Computed values

Crystal & System & Functional & Remark & Result \\
\hline
tetragonal ZrSiS(001) deposited on hexagonal TiB$_2$(0001) & - & r2SCAN+rVV10 & - & ideal work of separation 3.43 J/m2; smallest cross-interface atomic separation 2.39 Å; contact potential difference Φ(film) − Φ(substrate) 0.02 eV \\
cubic Pd$_3$Sn(110)/zircon-type HfSiO$_4$(101) contact & - & r2SCAN+rVV10 with HSE06 band edges & this method failed a lab check: a barrier's change between two metals on one substrate & n-SBH 4.16 eV; p-SBH 3.13 eV \\
hexagonal AlN(11$\bar{2}$0) deposited on fcc Ni(110) & - & r2SCAN+rVV10 & an idealized interface; this method failed its lab check & clamped-ion inverse interface capacitance -1.3 m²/F; ΔEOT (frozen ions) -0.5 Å \\
Al(111) on MgO(110) (rock salt structure) & - & r2SCAN+rVV10 & - & metal–substrate distance 2.25 Å \\
Cr3Ge on 4H-SiC(000-1) & - & r2SCAN with HSE06 band edges & this method failed its lab check & n-SBH 1.18 eV; p-SBH 1.96 eV \\
O interstitial at the TiGe$_2$(010)/Ge(001) interface & incorporated dose: 1.24x10^14 at/cm2 & HSE06 & another sort of site lies lower; an idealized interface; the same calculation in r2SCAN failed its lab check & electron Schottky barrier height shift, doped minus undoped 0.10 eV \\
Na(110)/ZrO$_2$(100) (polar orthorhombic hafnia structure) interface & - & r2SCAN+rVV10 & this method failed a lab check: a work of adhesion's change between two substrates & ideal work of separation 0.89 J/m2; W$_{ad}$ (capped at 2γ_metal) 0.53 J/m2; wetting angle 0 ° \\
tetragonal CrO$_2$(100) deposited on hexagonal SrAg$_5$(10$\bar{1}$0) & - & r2SCAN+rVV10 & - & ideal work of separation 2.76 J/m2; smallest cross-interface atomic separation 2.32 Å; contact potential difference Φ(film) − Φ(substrate) 3.49 eV \\
rhombohedral BaSnF6(01-12) covered by SiO2(100) (I-42d) & - & r2SCAN+rVV10 with HSE06 band edges & - & valence band discontinuity ΔE$_v$ (positive if higher in the film) 0.88 eV; conduction band discontinuity ΔE$_c$ (positive if higher in the film) 0.95 eV \\
tetragonal CuBSe$_2$(103) with a tetragonal CuGaS$_2$(103) overlayer & - & r2SCAN+rVV10 with HSE06 band edges & not checked against measurements & valence band discontinuity ΔE$_v$ (positive if higher in the film) -0.49 eV; conduction band discontinuity ΔE$_c$ (positive if higher in the film) -0.66 eV \\
tetragonal Ni$_3$P(110) deposited on tetragonal Ca$_4$As$_2$O(001) & - & r2SCAN+rVV10 & this method failed a lab check: work of separation & ideal work of separation 1.35 J/m2 \\
monoclinic Co$_2$Al$_9$(101) deposited on hexagonal MoSe$_2$(0001) & - & r2SCAN+rVV10 & this method failed a lab check: work of separation & ideal work of separation 0.73 J/m2 \\
GaN channel with an amorphous MgO$_{0.86}$N$_{0.1}$ dielectric & - & dielectric-dependent PBE0 & a learned potential made the glass & theoretical gate dielectric bandgap 4.184 eV \\
Mo(110) on Ta3N5(110) (pseudobrookite structure) & - & r2SCAN+rVV10 & this method failed its lab check & ideal work of separation 2.79 J/m2; W$_{ad}$ (capped at 2γ_metal) 2.79 J/m2; wetting angle 100 ° \\
Zr$_3$Ir on AlN(0001) & - & r2SCAN with HSE06 band edges & this method failed its lab check & n-SBH 3.03 eV; p-SBH 2.58 eV \\
MoSi$_2$N$_4$/MoSSe van der Waals heterostructure & - & HSE06 with r2SCAN's spin-orbit shift & - & theoretical band gap E$_g$ of the bottom layer 1.938 eV; theoretical band gap E$_g$ of the top layer 2.396 eV \\
cubic Ca(100) deposited on orthorhombic antiperovskite Ba$_3$GeO(010) & - & r2SCAN+rVV10 & - & smallest cross-interface atomic separation 2.25 Å; interfacial dipole shift 1.41 eV \\
Bi(0001) on Li2O(110) (antifluorite structure) & - & r2SCAN+rVV10 with HSE06 band edges & - & n-SBH 4.08 eV \\
Ti$_3$Pd$_5$ on GaP(110) & - & r2SCAN & - & energy per unit interface area 0.41 J/m2 \\
Fm-3m CoSi2(110) on C2/c VS4(010) & - & r2SCAN+rVV10 with HSE06 band edges & this method failed a lab check: a barrier's change between two metals on one substrate & n-SBH 1.10 eV; p-SBH 0.46 eV \\
Cmc21 Ge2ON2(110) on Cm InGa3N4(010) [wurtzite (11-20)] & - & r2SCAN+rVV10 & - & ideal work of separation 2.56 J/m2; smallest cross-interface atomic separation 1.85 Å; interfacial dipole shift 0.44 eV \\
rock-salt PaAs(100) deposited on tetragonal InGaP$_2$(001) [zincblende (100)] & - & r2SCAN+rVV10 & this method failed a lab check: work of separation & ideal work of separation 1.77 J/m2 \\
Nb(110)/WSi-terminated W$_5$Si$_3$(110) (W5Si3 type) interface & - & r2SCAN+rVV10 & - & metal–substrate distance 1.97 Å \\
cubic GaSb(110) with a cubic InP(110) overlayer & - & r2SCAN+rVV10 with HSE06 band edges & - & valence band discontinuity ΔE$_v$ (positive if higher in the film) -1.06 eV \\
Hf2Cu on H-terminated diamond(111) & - & r2SCAN with HSE06 band edges & this method failed its lab check & n-SBH 4.71 eV; p-SBH 0.59 eV \\
I-42d ZnGeP2(100) on I-42d ZnGeAs2(100), fit 3 & - & r2SCAN+rVV10 with dielectric-dependent hybrid r2SCAN band edges & not checked against measurements & valence band discontinuity ΔE$_v$ (positive if higher in the film) -0.46 eV; conduction band discontinuity ΔE$_c$ (positive if higher in the film) 0.44 eV \\
tetragonal InGaP$_2$(112) [zincblende (110)] with a cubic CuBr(110) overlayer, coincidence cell 2 & - & HSE06 & not checked against measurements & valence band discontinuity ΔE$_v$ (positive if higher in the film) -0.05 eV; conduction band discontinuity ΔE$_c$ (positive if higher in the film) 0.33 eV \\
Ca$_5$Sb$_3$ on 4H-SiC(0001) & - & r2SCAN with HSE06 band edges & this method failed its lab check & n-SBH 1.05 eV; p-SBH 2.08 eV \\
orthorhombic Ti$_6$Ge$_5$(010)/monoclinic InTaO$_4$(110) contact & - & r2SCAN+rVV10 with HSE06 band edges & this method failed a lab check: a barrier's change between two metals on one substrate & n-SBH 1.23 eV; p-SBH 4.13 eV \\
Sc$_3$Si$_5$ on Si(001), with N segregation & - & r2SCAN & - & energy per unit interface area 0.70 J/m2 \\
Nb$_3$Pt in contact with amorphous HfSiO$_4$ & - & r2SCAN & a learned potential made the glass; this method failed a lab check: effective work function on HfO₂ & effective gate work function φ$_m$,eff 4.102 eV \\
cubic TiRu(110) deposited on monoclinic ScNbO$_4$(110) & - & r2SCAN+rVV10 & - & smallest cross-interface atomic separation 1.97 Å; interfacial dipole shift 1.02 eV \\